According to r2SCAN, orthorhombic MgPd$_4$Te in Amm2 has a DOS(E$_F$) of 0.38 per eV per atom.
According to r2SCAN, hexagonal SrCa$_2$Al$_6$ in P6/mmm has a volume of 24 Å3/atom.
According to HSE06, triclinic Cs$_6$NiSi$_2$S$_8$ in P-1 has a theoretical minimum direct band gap of 3.09 eV and a theoretical SOC-corrected band gap of 3.08 eV.
According to r2SCAN, monoclinic Am$_5$Ru$_2$O$_{12}$ in C2/m has a magnetisation μ$_{0M}$ of 1.11 T and a spin polarisation P(E$_F$) of 100 %.